DFT results

When H2ZrTeO6 (space group R-3) (under an applied pressure of 4 GPa) is calculated with r2SCAN meta-GGA, the CBM effective mass is 1.02 mₑ.